{"compound": "Sn₄Ga₃InBa₂", "space_group": "P-4m2, #115", "method": "r2SCAN", "interband part of Im ε(ω) at a photon energy of 3 eV": 17, "interband part of Im ε(ω) at a photon energy of 5 eV": 4.9}